Calculated properties

- WRuIr₂ (Cmcm): GGA-PBEsol Debye temperature (elastic) 465.6 K
- ilmenite-type MnNiO₃ (R3̄): HSE06 average volume per atom 9.4 Å³/atom
- LaMg4Ge3 (P4/mmm): GGA-PBEsol elastic stiffness c33 94.46 GPa, elastic stiffness c44 24.45 GPa, ν_VRH 0.274, longitudinal sound velocity v_l (polycrystalline) 4.842 km s⁻¹, speed of sound (shear waves, polycrystal) 2.700 km s⁻¹, Debye temperature (elastic) 321.2 K
- MgInAlO₄ (R3m), +3% uniaxial strain along [0001], other dimensions held: r²SCAN average distance from each atom to its closest neighbor 1.967 Å, shortest Al–X distance (X in the first shell) 1.890 Å, longest Al–neighbour distance in the first coordination sphere 1.894 Å
- Zr₃N₄ (Fd3̄m): GGA-PBEsol minimum optical phonon frequency ω_min at the Γ point (imaginary modes negative) 79.69 cm^-1
- Sc₂Mn₃Ir (R3̄m): r²SCAN (remark: doubtful: it relaxed to a cell whose proportions differ from the given one's by over 8%) net magnetization 1.31 Bohr magnetons per atom
- Na2MnSnCl6 (R3), on the lattice of Na2MnSnBr6: GGA-PBEsol net magnetization 0.50 Bohr magnetons per atom
- Ca₄LaYN₄ (P2/m): GGA-PBEsol formation energy -1.12 eV atom⁻¹
- ZnAlB4 (Immm): r2SCAN+D3(BJ) (remark: doubtful: it includes the strain energy of another functional's geometry) formation energy 0.10 eV atom⁻¹
- Ti₃S₅Se (P3m1): r2SCAN+D3(BJ) minimum optical phonon frequency ω_min at the Γ point (imaginary modes negative) 25.79 cm^-1
- Pb₂Zn₂Se₃Te (R3m): GGA-PBEsol hole effective mass (harmonic mean over directions) 0.524 m_e
- Mg₂Si (Fm3̄m), +2% biaxial strain in the (111) plane, other dimensions held: TM ΔE vs. the undeformed cell 7.543 meV per atom, average in-plane stress (tensile positive) 2.804 GPa